triclinic Cu5O2(AsO4)2 (P-1, No. 2) by r2SCAN, from the elastic constants -> longitudinal sound velocity v_l (polycrystalline average) 5.33 km/s, polycrystalline transverse sound velocity 2.86 km/s, Θ_D (elastic) 403 K
tetragonal Mn2Ga3 (P4/m, No. 83) by r2SCAN, from the elastic constants -> longitudinal sound velocity v_l (polycrystalline average) 4.79 km/s, polycrystalline transverse sound velocity 2.81 km/s, Θ_D (elastic) 381 K
Ca4MnO5 (I4/m) by r2SCAN+U, from the elastic constants -> longitudinal sound velocity v_l (polycrystalline average) 7.83 km/s, polycrystalline transverse sound velocity 4.60 km/s, Θ_D (elastic) 642 K
LaCu (Pnma) by the DFT code's r2SCAN, from the elastic constants -> longitudinal sound velocity v_l (polycrystalline average) 3.23 km/s, polycrystalline transverse sound velocity 1.42 km/s, Θ_D (elastic) 160 K